Computed values

HSE06-D3(BJ) on r2SCAN+rVV10 geometries gives free-standing porous graphene (ten atoms of two edge-sharing hexagons removed, all 8 rim atoms singly H-terminated) with one Cl2 molecule on it (remark: r2SCAN+rVV10 missed its lab check on the few such cases measured; Cl comes free of the sheet; one such state, which may not be the lowest) an energy relative to the free gas (dissociated) of -0.93 eV.
r2SCAN+rVV10 predicts that one He atom on free-standing graphene with a ten-atom hole (two fused rings) whose 8 rim atoms each carry one H (remark: r2SCAN+rVV10 missed its lab check on the few such cases measured) has an energy relative to the free gas (at the transition state for passing through) of 0.084 eV, an adsorption energy (in its physisorption well, negative if bound) of -0.013 eV and a barrier to pass through the sheet from its physisorption well of 0.098 eV.
HSE06-D3(BJ) on r2SCAN+rVV10 geometries gives N2/h-BN (single molecule, free-standing monolayer, vacancy of one N and its three neighbours, 6 rim atoms replaced by O) (remark: r2SCAN+rVV10 missed its lab check on the few such cases measured; partly strain, at r2SCAN+rVV10's lattice constant) an energy relative to the free gas (at the transition state for passing through) of 0.85 eV and a barrier to pass through the sheet from its physisorption well of 0.99 eV.